Co monomer on Cu(100) with a quarter of the first-layer atoms replaced by Ir by r²SCAN+rVV10 (remark: the adatom is partly embedded, or the surface buckles under it; probably depends on the cell's size; the added element's arrangement is assumed) -> energy change on swapping places with a surface atom -0.140 eV
one adsorbed Nb atom on an Ag(100) substrate by r²SCAN+rVV10 -> energy change on swapping places with a surface atom -0.933 eV
one adsorbed Mg atom on an Al(100) substrate by r²SCAN+rVV10 -> energy change on swapping places with a surface atom 0.099 eV
one adsorbed In atom on an Au(111) substrate by r²SCAN+rVV10 -> energy change on swapping places with a surface atom 0.373 eV
Ru monomer on Ta(110) with a quarter of the first-layer atoms replaced by Ge by r²SCAN+rVV10 (remark: the clean slab's structure differs between functionals; the added element's arrangement is assumed) -> energy change on swapping places with a surface atom -0.694 eV
one adsorbed Hf atom on an Fe(100) substrate by RPBE -> energy change on swapping places with a surface atom -0.708 eV